crystal; space group; system; theory; remark; result; experiment
monoclinic Mg2Zn2CdS2Te3; Cm, monoclinic; -; evGW0@r²SCAN; -; theoretical electronic band gap 2.4 eV; -
Sr2IrO3; Immm; -; HSE06; -; V/N 15 Å3/atom; -
hexagonal LaPtSn; P-6m2, hexagonal; -; PET-MAD-S 1.6 (machine-learned potential); -; highest Γ-point phonon frequency of the simulation cell 180.2 cm-1; -
diamond (carbon); -; -; r2SCAN; -; "lattice parameter a 3.563 angstrom; density ρ 3.527 g cm⁻³; mean nearest-neighbour (NN) spacing 1.543 angstrom; C–neighbour distance averaged over the 4 closest atoms 1.543 angstrom"; a = 3.57 Å (diamond, natural diamond), density = 3.51 g/cm³ (diamond, type IIa)
orthorhombic ScNiRh2B2; Cccm, orthorhombic; -; HSE06; -; theoretical electronic band gap 0.0 eV; -
Ta2NbV3C3; P3m1; -; PBEsol; -; ρ(300 K) 31 μΩ-cm; -
rhombohedral CdZn3O4; R3m, rhombohedral; -2.4% equibiaxial strain in (11-20); HSE06; without LO-TO splitting; highest-frequency Γ mode without LO–TO splitting 606 cm-1; -
tetragonal CaMoSe4; I41/a, tetragonal; in the unit cell of SrMoSe4; WC; -; theoretical electronic band gap 0.2 eV; -
Y2AuCuGe2; P3m1; -; PBEsol; -; "density of states within about 0.2 eV of the Fermi energy 0.219 states/eV per atom; isotropic shear modulus μ (Hill approximation) 57.25 GPa; E_VRH 144.6 GPa; elastic stiffness constant C11 194.8 GPa; elastic stiffness constant C12 85.45 GPa; elastic stiffness constant C13 65.46 GPa"; -
orthorhombic LuSi (lutetium monosilicide); Cmcm, orthorhombic; in the unit cell of HfSi; HISS; without LO-TO splitting; highest-frequency Γ mode without LO–TO splitting 451 cm-1; -
Ca2HFCl2; P-4m2; -; SevenNet-l3i5+D3(BJ) (machine-learned potential); without LO-TO splitting; highest-frequency Γ mode without LO–TO splitting 1025 cm-1; -
tetragonal V3AgCu; I4mm, tetragonal; -; PET-OMat-S (machine-learned potential); -; formation energy from the elements 0.1 eV/atom; -
orthorhombic GaAl2As3; C222, orthorhombic; -; MS2; doubtful; m_e* 0.35 m0; -
orthorhombic La2CuZn; Pmm2, orthorhombic; -; PBEsol; -; bulk modulus K 48 GPa; -
tetragonal HfRuIrSi2; I-4m2, tetragonal; -; PBEsol; -; "density ρ 11.56 g cm⁻³; mean nearest-neighbour (NN) spacing 2.465 angstrom; lattice parameter a 3.995 angstrom; c-axis lattice parameter 9.506 angstrom; mean distance between the iridium site and the 4 closest atoms 2.346 angstrom"; -
Si2S3O; C2; +3% biaxial strain in the (010) plane; HSE06; -; "theoretical E_g (direct) 4.464 eV; E(ε) − E(0) 9.873 meV atom⁻¹; average in-plane stress (tensile positive) 2.425 GPa"; -